Formula  Symmetry  System  Method  Remark  Result
SrZrSi  I4/mmm  -  r2SCAN  -  crystal density 4.29 g/cm³; formation energy with respect to competing phases 212 meV per atom; cohesive energy 4.51 eV/atom; N(EF) 0.56 per eV per atom
Sc2MoO6  I-42m  nonmagnetic calculation  r2SCAN  -  volume 12 A^3/atom
FeCoGe2  P-31m  -  r2SCAN  -  volume 14 A^3/atom
RbBeSb  P-6m2  -  r2SCAN  -  crystal density 4.02 g/cm³; formation energy with respect to competing phases 52 meV per atom; cohesive energy 2.70 eV/atom
Mn4Co4BeAl5  Cmmm  -  r2SCAN  -  computed Eg 0.0 eV
CsMn2SbBr2  P-42m  -  r2SCAN+rVV10  the magnetic order is undecided  maximum on-site magnetic moment 4.33 μB; μ0M 0.05 T; absolute value of the spin polarization at EF 78 %; energy change from FM to the most stable non-FM ordering -224 meV per magnetic atom
TiMn2 Laves phase  -  double counting: fixed, bands: pbesol, kelvin: 600  PBEsol+DMFT at 600 K with a fixed double counting  -  magnetic-ion PDOS normalized to the total DOS at the poorer DMFT gap edge (0 when the gap is absent or determined by a wide band) 0.00 %
LiZn3Ti2V2N8  P-4  -  r2SCAN  -  crystal density 4.61 g/cm³; formation energy with respect to competing phases 91 meV per atom; cohesive energy 4.87 eV/atom; N(EF) 0.25 per eV per atom